HLE17 run on NbAu₂ in P6/mmm, No. 191 finished: density of states within about 0.2 eV of the Fermi level = 0.351 states/eV per atom, mean Fermi velocity = 5.315 10⁵ m/s
PBEsol run on HfPtPdCu(100) surface in I4̄m2, No. 119, t_film = 9.9 Å finished: density of states within about 0.2 eV of the Fermi level = 0.666 states/eV per atom
optPBE-vdW run on Y₃Au₂Zn, (110) film, thickness ≈ 13 Å, Ag substituted for the outermost Au finished: density of states within about 0.2 eV of the Fermi level = 0.849 states/eV per atom
r2SCAN-L run on Sr₂Zn₃(110) surface in Cmce, No. 64, t_film = 9.9 Å finished: density of states within about 0.2 eV of the Fermi level = 0.665 states/eV per atom
rev-vdW-DF2 run on ZrIr₂Zn in Fm3̄m, No. 225 finished: density of states within about 0.2 eV of the Fermi level = 0.124 states/eV per atom
optPBE-vdW run on W₄Pt₅Cu in P4/mmm, No. 123 finished: density of states within about 0.2 eV of the Fermi level = 0.639 states/eV per atom
r²SCAN run on ε-Ti₂N finished: density of states within about 0.2 eV of the Fermi level = 0.453 states/eV per atom
LDA run on Mg₄Sn₃(100) surface in Immm, No. 71, t_film = 8.1 Å finished: density of states within about 0.2 eV of the Fermi level = 0.464 states/eV per atom
r2SCAN-L run on Ti₃C₂N(010) surface in Immm, No. 71, t_film = 10.6 Å finished: density of states within about 0.2 eV of the Fermi level = 0.209 states/eV per atom
r2SCAN+SOC run on BaLaPd₂Sb₂ in P3̄m1, No. 164 finished: density of states within about 0.2 eV of the Fermi level = 0.307 states/eV per atom
r²SCAN run on MnFe₈ in I4/mmm, No. 139 finished: density of states within about 0.2 eV of the Fermi level = 0.490 states/eV per atom, spin polarisation near the Fermi level = 5.64 %, largest spin moment on one atom = 2.530 μB
r2SCAN+D3(BJ) run on Mg₆Sn₅Bi(001) surface in Immm, No. 71, t_film = 14.5 Å (remark: doubtful: the cells may differ in a second way, such as a distortion that only some of them made, so their differences needn't come from the stated change) finished: density of states within about 0.2 eV of the Fermi level = 0.393 states/eV per atom
PBEsol run on Sc₅AuCu₄(101) surface in P4/mmm, No. 123, t_film = 12.7 Å finished: density of states within about 0.2 eV of the Fermi level = 0.814 states/eV per atom
PBEsol run on Al₈Si(101) surface in I4/mmm, No. 139, t_film = 14.4 Å (remark: doubtful) finished: density of states within about 0.2 eV of the Fermi level = 0.465 states/eV per atom
HSE06 run on Sc₄RhCu₂Ga in R3̄m, No. 166 finished: density of states within about 0.2 eV of the Fermi level = 0.487 states/eV per atom
r²SCAN run on SrAu₂Sn₂(100) surface in P2₁/m, No. 11, t_film = 9.5 Å (remark: doubtful) finished: density of states within about 0.2 eV of the Fermi level = 0.503 states/eV per atom